Compound; Space group; Case; Theory; Remark; ΔEf (q = -1, EF = E_VBM) at a hydrostatic volume change ΔV/V0 = -1.5% [meV]; ΔEf (q = -1, EF = E_VBM) at a hydrostatic volume change ΔV/V0 = +1.5% [meV]; Strain-induced shift in formation energy under -2% in-plane biaxial strain on (001), q = -1, EF = E_VBM [meV]; Strain-induced shift in formation energy under +2% in-plane biaxial strain on (001), q = -1, EF = E_VBM [meV]; Change in defect formation energy at -1% strain under uniaxial stress along [100], charge state -1, Fermi level at the VBM [meV]; Change in defect formation energy at +1% strain under uniaxial stress along [100], charge state -1, Fermi level at the VBM [meV]
monoclinic HfO2; P21/c, no. 14; Y-W pair (Y_{Hf}–W_{Hf}), most stable configuration of each charge state; hybrid DFT (HSE06); "the supercell may bias an open shell's anisotropy; not checked against measurements"; 94; -76; 230; -205; 70; -70